DFT results

crystal	space group	case	theory	remark	result
tetragonal AsFePd₂Zn	P4/nmm, tetragonal	-	r2SCAN meta-GGA	-	net magnetic moment 0.0 μB per atom
La2FeCrO6	P21/c	-	r2SCAN+U	-	net magnetic moment 0.0 μB per atom
orthorhombic IrNi₃O₅	Pmn2₁, orthorhombic	-	r2SCAN+U	-	density 8.52 g/cm³; energy above competing phases 54 meV/atom; states at Fermi level 0.16 per eV per atom
monoclinic Cs₃InKLiSn₃	Cc, monoclinic	-	r2SCAN meta-GGA	-	volume 43 Å³ per atom
triclinic Cs₂O₇Se₂	P1, triclinic	gap: HSE06, wavelength: 589, thickness: 500	r2SCAN meta-GGA	-	calculated Kane energy of the transition across the least direct gap 0.00 eV
monoclinic CoN₅Ti₂Y₂	Cm, monoclinic	-	r2SCAN meta-GGA	the magnetic order is undecided	largest atomic moment 2.01 μB; magnetisation 0.11 T; size of the spin polarisation at Fermi level 30 %; lead of parallel spins over the best other order 0.0 meV per magnetic atom
tetragonal Sr₃SiO₅ (tristrontium silicate)	P4/ncc, tetragonal	-	HSE06 hybrid DFT	-	calculated band gap 5.6 eV
K4BN2Cl	Cmmm	-	r2SCAN meta-GGA	-	volume 23 Å³ per atom